First-principles data

| crystal | symmetry | theory | area-weighted surface energy of the Wulff shape (MLIP-relaxed slabs, no DFT relaxation) [J m⁻²] | area fraction of the dominant facet family in the Wulff shape (MLIP-relaxed slabs, no DFT relaxation) [%] | Wulff shape flatness (MLIP-relaxed slabs, no DFT relaxation) | Wulff shape elongation (MLIP-relaxed slabs, no DFT relaxation) | Wulff shape sphericity (MLIP-relaxed slabs, no DFT relaxation) |
|---|---|---|---|---|---|---|---|
| Sr3Cu2F12 | No. 230 | a learned potential, on slabs that it relaxed and DFT didn't | 0.46 | 84 | 1 | 1 | 0.86 |
| NaTbMgZr2B5 | P-3m1 | a learned potential, on slabs that it relaxed and DFT didn't | 0.83 | 74 | 5.08 | 1 | 0.61 |